Computed values

| crystal | symmetry | system | method | remark | result |
|---|---|---|---|---|---|
| In₂AuAgO₄ | P-6m2, #187 | silver on the gold site (Ag_Au), in equilibrium with the phases into which the crystal would decompose | r2SCAN with HSE06 band edges | Its formation energy is below zero at every Fermi level, so either the crystal takes up this defect in bulk, or a competing phase that would limit it isn't listed | defect formation energy at the valence band maximum (q = +1) 0.12 eV; defect formation energy at the valence band maximum (q = 0) -0.31 eV |
| carbon dioxide (CO₂) | P4₂/mnm, #136 | (001)-oriented surface, terminated by half a layer of CO₂ over CO₂, from the bulk band edges | r2SCAN+rVV10 | - | electron affinity (EA) 1.4 eV |